{"compound": "Cr2PbO5", "space_group": "No. 11", "method": "GGA-PBEsol", "remark": "not the ground state", "net moment [μB per atom]": 0.00}